DFT results

[optB88-vdW//r2SCAN+rVV10] AlN(0001), with NH2 on three in four of the top Al atoms and NH3 on the rest, dicarbonyl(methylcyclopentadienyl)(nitrosyl)molybdenum adsorbed, 1.00 nm² cell (remark: not checked against measurements; the polar slab has an unscreened field): molecular adsorption energy (negative if bound) = -0.83 eV
[ωB97M-V//ωB97X-D3(BJ)] the gas-phase dissociation Ir(Me-amd)(CO)⁺ → Ir(CO) + Me-amd⁺ (rearranged), Me-amd: N,N'-dimethylacetamidinato (remark: not checked against measurements): dissociation energy at 0 K = 4.91 eV
[r2SCAN] In-Y co-doped wurtzite AlN with 16.7% In and 16.7% Y on the cation sites, single-domain, fully relaxed Al32In8Y8N48 supercell, one special quasi-random structure (remark: not checked against measurements): elastic constant C11 = 285 GPa, elastic constant C12 = 129 GPa, elastic constant C13 = 111 GPa, elastic constant C33 = 275 GPa, elastic constant C44 = 82 GPa
[ωB97M-V] gas-phase reaction AsH2I → AsH + HI (remark: not checked against measurements; spin-contaminated; the products need a change of spin): activation enthalpy at 298 K (one step) = 215.9 kJ/mol, Gibbs energy of activation at 298 K and 1 bar (one step) = 212 kJ/mol, Gibbs energy of activation at 500 K and 1 bar (one step) = 208 kJ/mol, Gibbs energy of activation at 700 K and 1 bar (one step) = 204 kJ/mol, activation entropy at 298 K and 1 bar (one step) = 15 J/(mol K)
[HSE06 on r2SCAN geometries] amorphous In-Ga-Zn oxide (In:Ga:Zn = 2:2:1), Ga atom (bonded to 4 O at 1.82 to 1.89 Å), defect-free, quenched sample 3 (remark: such values missed their lab check; a learned potential made the glass): quadrupole coupling C_Q of ⁷¹Ga = 12.3 MHz
[ωB97X-D3(BJ)] gaseous TiHCl⁺, doublet, cation of: chlorohydridotitanium: zero-point energy = 0.175 eV
[r2SCAN+rVV10] freestanding Hf0.5Zr0.5O2 membrane with (100) faces and 6 cation layers, derived from the polar oIII polymorph (Pca2_1), c is the polar axis, cation planes alternate between Hf and Zr, in-plane strain -3% (biaxial), nothing adsorbed (remark: not checked against measurements): mean cation Bader charge in cation layer 1 (counted from the polarization's positive face) = 2.58 e, mean cation Bader charge in cation layer 2 (counted from the polarization's positive face) = 2.65 e, mean cation Bader charge in cation layer 3 (counted from the polarization's positive face) = 2.66 e, mean cation Bader charge in cation layer 4 (counted from the polarization's positive face) = 2.66 e, mean cation Bader charge in cation layer 5 (counted from the polarization's positive face) = 2.65 e, mean cation Bader charge in cation layer 6 (counted from the polarization's positive face) = 2.58 e
[scalar-relativistic ωB97M-V] pair of neutral H and La atoms in vacuum, lowest electronic state obtained, classical binary collision, repulsive part of the potential only, energy in the centre-of-mass frame (remark: not checked against measurements): momentum-transfer cross section (at 100 eV) = 1.35 Å², momentum-transfer cross section (at 300 eV) = 0.616 Å², momentum-transfer cross section (at 1000 eV) = 0.224 Å², momentum-transfer cross section (at 3000 eV) = 0.0737 Å²
[r2SCAN] interstitial F in a non-crystalline In-Ga-Zn mixed oxide (In:Ga:Zn = 2:1:3 by moles of metal), fluoride site at q = -1, F–Zn bond lengths 2.00 and 2.23 Å, Fermi level at the CBM, referenced to ½F2 (remark: a learned potential made the glass; not checked against measurements; one site in one model): formation energy (charge -1) = -2.97 eV
[r2SCAN] an extra Al atom in amorphous silicon oxycarbide with 9% C and no H, charge 0, mean over cells' lowest sites (remark: not checked against measurements; the glass is a bond-switching model): solution energy (against bulk Al) = 0.67 eV, solution energy (against a free Al atom) = -2.92 eV
[PBE0-D3(BJ)//ωB97X-D3(BJ)] gaseous Ta(NtBu)H, name: (tert-butylimido)hydridotantalum (remark: a ground state's spin is unsure; lacks the spin-orbit correction): electronic energy of the triplet relative to the singlet = -0.04 eV
[RPBE//rev-vdW-DF2] reaction Rh(CH2CHCHCH2)(Cp)* + O* → Rh(Cp)* + CH2CHCHCH2O* on Rh(111) (remark: DFT didn't follow the whole path): activation barrier from the separately adsorbed reactants = 2.58 eV
[ωB97X-D3(BJ)] gaseous FeBr2⁻, quartet, anion of: iron dibromide: zero-point energy = 0.041 eV
[transition-state theory on r2SCAN+rVV10] Ru(0001) with 6.0 Cl per nm² on its terrace, etch step *RuCl + *Cl → RuCl2(g) (the Ru is an adatom, and takes Cl from the terrace), 1.01 nm² cell (remark: not checked against measurements; the products lie above the transition state): log10 of the rate constant of crossing the barrier in s⁻¹ (25 °C) = 10.5, log10 of the rate constant of crossing the barrier in s⁻¹ (250 °C) = 11.5, log10 of the rate constant of crossing the barrier in s⁻¹ (600 °C) = 12.0
[rev-vdW-DF2] PdAl (P213), (210) surface, outer planes as cut: AlPd/Pd/Al/Al at depths of 0.0/0.2/0.3/0.4 Å (remark: not checked against measurements): surface energy = 1.70 J/m²
[r2SCAN] 4H-SiC, boron–carbon complex (B_C–C_i), 4H polytype, charge -1, Cs symmetry, atom: the defect's C, with 1 B and 3 Si as neighbours: on-site force constant (stiffest axis, with all other atoms held) = 41.9 eV/Å², on-site force constant (middle axis, with all other atoms held) = 39.8 eV/Å², on-site force constant (softest axis, with all other atoms held) = 15.7 eV/Å²
[RPBE + Boltzmann transport] Pd5ZnP (palladium zinc phosphide) (P4/mmm, No. 123) (remark: the same calculation in r2SCAN missed its lab check): phonon-limited resistivity at 673 K (along a) = 36.1 μΩ cm, phonon-limited resistivity at 673 K (along c) = 30.3 μΩ cm, phonon-limited resistivity at 673 K (averaged over directions) = 33.9 μΩ cm
[optB88-vdW//rev-vdW-DF2] MoH* + H* -> Mo* + H2* on molybdenum(111) (remark: the same calculation in rev-vdW-DF2 missed its lab check; a lower minimum lies just before the saddle; only an estimate, as no saddle converged): activation barrier from the separately adsorbed reactants = 0.97 eV
[r2SCAN ΔSCF on r2SCAN+rVV10 geometries] clean α-Al2O3(0001) surface, Cl atom (bonded to Al of the surface) of reacted Si2Cl6 (split into Cl5Si2 (on Al and O) and Cl (on Al)), adsorbed at an areal density of 0.73/nm² (remark: not checked against measurements; other products may be lower): core-level Cl 2p3/2 binding-energy shift (relative to Cl bonded to Si in gaseous Si2Cl6) = -2.83 eV, initial-state part of the Cl 2p3/2 shift (relative to Cl bonded to Si in gaseous Si2Cl6) = -1.84 eV, final-state (screening) part of the Cl 2p3/2 shift (relative to Cl bonded to Si in gaseous Si2Cl6) = -0.99 eV
[r2SCAN+rVV10] Mg-Ti co-doped wurtzite AlN with 8.33% Mg and 8.33% Ti on the cation sites, (0001) film, +2% epitaxial strain, one Al40Mg4Ti4N48 SQS supercell: mean Born effective charge of N (perpendicular to c) = -2.59 e, mean Born effective charge of N (along c) = -2.82 e
[PBEsol on r2SCAN+rVV10 geometries] M-phase (P21/c) ZrO2 (100) film with 6 layers of metal ions and vacuum on both sides, H2O coverage of 3 per 28 Å² on each side (remark: not checked against measurements): energy relative to the bulk monoclinic (P21/c) phase and free H2O at 0 K = -141.5 meV per cation
[detailed balance with unit sticking on optB88-vdW//rev-vdW-DF2] CoCp(CO)2 adsorbed on Si-terminated CoSi2(111) (remark: the same calculation in rev-vdW-DF2 missed its lab check on binding energies): log10 of the desorption rate constant in s⁻¹ (200 °C) = 5.0, log10 of the desorption rate constant in s⁻¹ (300 °C) = 7.3, log10 of the desorption rate constant in s⁻¹ (400 °C) = 8.9
[ωB97X-D3(BJ)] gaseous BCl(NEt2), name: chloro(diethylamido)boron: B-Cl distance = 1.760 Å, B-N distance = 1.378 Å, Cl-B-N angle = 125 degrees
[rev-vdW-DF2] CH3CCH2(ads) → CH3CCH(ads) + H(ads) on NiSi(111) with mixed Ni/Si termination (remark: this method missed its lab check): activation barrier from the adsorbed reactant = 1.35 eV